DFT-r2SCAN run on PdBe4Al (F-43m) finished: formation enthalpy = -0.37 eV per atom
r2SCAN+U run on LiFe2F7 (P21/c) finished: V/N = 11.4 Å3/atom
DFT-r2SCAN run on YMnCo4 (I-4m2), (213)-oriented surface finished: specific surface energy = 2.01 J/m2
DFT-HSE06 run on LiZn4InN4 (C2) finished: formation enthalpy = 0.07 eV per atom
DFT-r2SCAN run on YRhC (P42/mmc) finished: ρ = 6.85 g cm⁻³, energy above the lowest-energy combination of other phases = 69 meV atom⁻¹, cohesion energy = 6.25 eV per atom, electronic DOS g(E_F) = 0.48 per eV per atom
r2SCAN+rVV10 run on BaBiF (P4/nmm) finished: formation enthalpy = -2.44 eV per atom
DFT-r2SCAN run on ordered Cd0.5Zn0.5P2 (Pc) finished: ρ = 3.89 g cm⁻³, energy above the lowest-energy combination of other phases = 18 meV atom⁻¹, cohesion energy = 2.93 eV per atom
DFT-r2SCAN run on Ta2NbMoCN3 (P3m1) finished: ρ = 11.71 g cm⁻³, energy above the lowest-energy combination of other phases = 67 meV atom⁻¹, cohesion energy = 7.24 eV per atom, electronic DOS g(E_F) = 0.15 per eV per atom
Boltzmann equation in r2SCAN+U+rVV10 run on LiMoOF4 (P4/n), temperature: 300 finished: mean relative phonon linewidth at room temperature (dispersion-corrected r2SCAN+U) = 3.2 %, relative contribution of phonon coherences to the lattice thermal conductivity at room temperature (BTE, r2SCAN+U) = 13.89 %
r2SCAN+rVV10 run on Ca3PbSe4 (Pm-3m) finished: net magnetic moment μ = 0.00 μB per atom
G0W0@r2SCAN run on InGaTe5 (I-4), start: r²SCAN finished: smallest direct quasiparticle gap from G0W0 on top of r2SCAN = 1.60 eV, energy of the minimum direct gap above E_g in r²SCAN-based G₀W₀ = 0.00 eV
r2SCAN+rVV10 run on PtTe6 (R-3) finished: ρ = 8.10 g cm⁻³, energy above the lowest-energy combination of other phases = 58 meV atom⁻¹, cohesion energy = 3.15 eV per atom, electronic DOS g(E_F) = 0.47 per eV per atom
G0W0 with spin-orbit coupling run on ZnBe3Te4 (P-43m) finished: computed band gap = 2.86 eV
r2SCAN+rVV10 run on LiInSe2 (I41/amd) finished: compression modulus = 47 GPa
r2SCAN+rVV10 run on ordered Sn0.5Ge0.5Se (Pmn21), (010)-oriented surface finished: specific surface energy = 0.27 J/m2
DFT-r2SCAN run on alpha-IrSn4 finished: compression modulus = 90 GPa